Computed values

β-trisilicon tetranitride, O-Si pair (O$_{\mathrm{i}}$–Si$_{\mathrm{N}}$), charge 0, spin 1/2, on the N site with 3 Si at a mean 1.74 Å, about C1 symmetry, nucleus: N with 3 Si at 1.72 to 1.75 Å, 3.33 Å from the atom with the most spin
functional: HSE06 hybrid DFT
remark: this charge is never the stable one
smallest-magnitude principal value of the ¹⁴N hyperfine tensor: 2.42 MHz
¹⁴N principal hyperfine coupling constant (middle by magnitude): 2.45 MHz
largest-magnitude principal component of the nitrogen-14 hyperfine interaction: 6.00 MHz
core spin-polarisation contribution to the ¹⁴N Fermi contact term: -1.02 MHz

wurtzite GaN (space group P63mc), vacancy of Ga next to interstitial F, charge +1, spin 3/2, about C3v symmetry, nucleus: N with 3 Ga at 1.92 to 1.93 Å, with the most spin, mean of 3 alike
functional: HSE06 hybrid DFT
remark: a state with opposed spins is lower; the ground state is unsure
smallest-magnitude principal value of the ¹⁴N hyperfine tensor: -1.51 MHz
¹⁴N principal hyperfine coupling constant (middle by magnitude): -1.54 MHz
largest-magnitude principal component of the nitrogen-14 hyperfine interaction: 38.6 MHz
core spin-polarisation contribution to the ¹⁴N Fermi contact term: -13.6 MHz

h-BN (space group P63/mmc), O on N's site, at the measured lattice, charge 0, spin 1/2, about Cs symmetry, nucleus: N with 3 B at 1.43 to 1.46 Å, 3.88 Å from the atom with the most spin, mean of 2 alike
functional: HSE06 hybrid DFT
smallest-magnitude principal value of the ¹⁴N hyperfine tensor: 0.22 MHz
¹⁴N principal hyperfine coupling constant (middle by magnitude): 0.34 MHz
largest-magnitude principal component of the nitrogen-14 hyperfine interaction: 0.63 MHz
core spin-polarisation contribution to the ¹⁴N Fermi contact term: 0.05 MHz

w-aluminium nitride, Si on the N site (SiN), charge +2, spin 3/2, about C3v symmetry, nucleus: N with 4 Al at 1.84 to 1.90 Å, 3.39 Å from the atom with the most spin, mean of 3 alike
functional: HSE06 hybrid DFT
smallest-magnitude principal value of the ¹⁴N hyperfine tensor: 1.22 MHz
¹⁴N principal hyperfine coupling constant (middle by magnitude): 1.23 MHz
largest-magnitude principal component of the nitrogen-14 hyperfine interaction: 3.74 MHz
core spin-polarisation contribution to the ¹⁴N Fermi contact term: -0.72 MHz

sinoite (disilicon dinitride oxide), Fe on the Si site (FeSi), charge +1, spin 3/2, about C1 symmetry, nucleus: N with 2 Si at 1.76 to 1.77 Å and 1 Fe at 1.79 Å, 1.79 Å from the atom with the most spin
functional: HSE06 hybrid DFT
remark: the ground state is unsure
smallest-magnitude principal value of the ¹⁴N hyperfine tensor: 4.33 MHz
¹⁴N principal hyperfine coupling constant (middle by magnitude): 7.01 MHz
largest-magnitude principal component of the nitrogen-14 hyperfine interaction: -8.97 MHz
core spin-polarisation contribution to the ¹⁴N Fermi contact term: 3.60 MHz

4H-carborundum (space group P6$_3$mc, No. 186), O-N pair (OC–NC), 4H polytype, charge 0, spin 1/2, on the hexagonal site of C and the quasi-cubic site of C, about Cs symmetry, nucleus: N with 3 Si at 1.78 to 1.79 Å, part of the defect, 2.73 Å from the atom with the most spin
functional: HSE06 hybrid DFT
remark: this charge is never the stable one
smallest-magnitude principal value of the ¹⁴N hyperfine tensor: 32.0 MHz
¹⁴N principal hyperfine coupling constant (middle by magnitude): 32.0 MHz
largest-magnitude principal component of the nitrogen-14 hyperfine interaction: 40.3 MHz
core spin-polarisation contribution to the ¹⁴N Fermi contact term: -2.10 MHz

baddeleyite-type hafnium(IV) oxide, N-F pair (NO–FO), charge +1, spin 1/2, on the O site with 3 Hf at a mean 2.08 Å and the O site with 3 Hf at a mean 2.08 Å, about C1 symmetry, nucleus: N with 3 Hf at 2.10 to 2.18 Å, part of the defect and with the most spin
functional: HSE06 hybrid DFT
remark: this charge is never the stable one
smallest-magnitude principal value of the ¹⁴N hyperfine tensor: -19.4 MHz
¹⁴N principal hyperfine coupling constant (middle by magnitude): -20.1 MHz
largest-magnitude principal component of the nitrogen-14 hyperfine interaction: 88.8 MHz
core spin-polarisation contribution to the ¹⁴N Fermi contact term: -36.3 MHz